Calculated properties

a-SiO2 slab with 4.1 surface OH per nm², reaction [C4H9O3P]H* + HfCp2Me2 → [C4H9O3P]Hf(C5H5)2Me* + CH4 (HfCp2Me2 = bis(cyclopentadienyl)dimethylhafnium) at a full inhibitor layer of butylphosphonic acid (bound by BuPO3H2 + OH* → PC4H10O3* + H2O; 3.4 per nm²), lateral cell area 1.45 nm², under 10 Pa of gas; transition-state theory on optB88-vdW//r²SCAN+rVV10 (remark: not checked against measurements; one patch of a glass that a learned potential made; the slab has a lower form; with estimated vibrations); log10 of the net rate per site in s⁻¹, ignoring competing reactions (150 °C) 3.0; log10 of the net rate per site in s⁻¹, ignoring competing reactions (250 °C) 2.2; log10 of the net rate per site in s⁻¹, ignoring competing reactions (350 °C) 1.6